Simulation summary

In2Ga3N5 (space group R3m), neutral N vacancy (site 5 of 5), 30-atom cell
functional: B3LYP
remark: doubtful
net spin moment of the cell: 0.500 μB
largest spin moment on one atom: 0.085 μB

Fe1 Mn1 Ni1 Pd1 (space group Pmm2)
functional: PET-OMat-S (machine-learned potential)
lowest optical phonon at the zone centre (negative if imaginary): 133.1 cm⁻¹

ordered GaP$_{0.5}$Sb$_{0.5}$ (11$\bar{2}$0) surface (space group P3m1), 6.1-Å-thick slab
functional: GGA-PBE
ionization energy: 4.87 eV

1T-VTe$_{2}$ (space group P$\bar{3}$m1), isolated sheet, 3 monolayers
functional: GGA-PBE
density of states within about 0.2 eV of the Fermi level: 0.655 states/eV per atom
spin polarisation near the Fermi level: -2.69 %
largest spin moment on one atom: 0.687 μB

B2 RbI (110) surface, 12.3-Å-thick slab
functional: HSE
ionization energy: 5.63 eV
experiment: RbI (Fm-3m): ionisation energy 7.12 eV (photoelectric threshold)

ordered Mg$_{0.5}$Zn$_{0.5}$Se (11$\bar{2}$0) surface (space group P3m1), 6.2-Å-thick slab
functional: PET-MAD-S 1.6 (machine-learned potential)
surface energy: 0.46 J/m2

ordered In$_{0.6}$Ga$_{0.4}$P$_{0.6}$As$_{0.4}$ (010) surface (space group Imm2), 6.1-Å-thick slab
functional: PBE0
calculated band gap: 1.21 eV

Pb1 Si2 (space group P$\bar{6}$m2)
functional: GGA-PBE
density of states within about 0.4 eV of the Fermi level: 0.203 states/eV per atom